First-principles data

[r2SCAN on HSE06 geometries] rutile SnO2 (space group P42/mnm), Mn on Sn's site, charge +1, spin 2, about C2v symmetry, nucleus: Sn with 6 O at 2.06 to 2.09 Å, 3.16 Å from the atom with the most spin, mean of 2 alike (remark: the isotropic part lacks core polarization): ¹¹⁹Sn isotropic hyperfine parameter = -80.4 MHz, anisotropic ¹¹⁹Sn hyperfine coupling constant b (A∥ = a + 2b) = -2.48 MHz